Simulation summary

When the reaction phenol → OPh* + H* (by O-H scission, opening one of the surface's Si-N bonds) on amorphous Si3N4, surface groups: 4.3 NH2/nm² + 4.3 NH/nm² (surface cell area 1.16 nm²) is calculated with r2SCAN+rVV10 (remark: one patch of a glass that a learned potential made; the slab has a lower form), the H-N distance at the transition state (a bond that the reaction forms) is 1.02 Å, the O-Si distance at the transition state (a bond that the reaction forms) is 2.34 Å, the O-H distance at the transition state (a bond that the reaction breaks) is 2.26 Å, the N-Si distance at the transition state (a bond that the reaction breaks) is 1.92 Å, the lower bound on the transition state's imaginary frequency is 134 cm-1 and the zero-point correction to the transition-state energy (relative to the separated reactants) is 0.03 eV.
We ran r2SCAN+rVV10 on the reaction O-H* + BuCN → O-(BuCN·H)* (BuCN = pentanenitrile) on amorphous SiO2 with 4.1 OH per nm² (1.45 nm² cell) (remark: one patch of a glass that a learned potential made; the slab has a lower form) and found that its H-N distance at the transition state (a bond that the reaction forms) is 1.16 Å, its C-O distance at the transition state (a bond that the reaction forms) is 2.01 Å, its O-H distance at the transition state (a bond that the reaction breaks) is 1.35 Å, its lower bound on the transition state's imaginary frequency is 820 cm-1 and its zero-point correction to the transition-state energy (relative to the separated reactants) is -0.12 eV.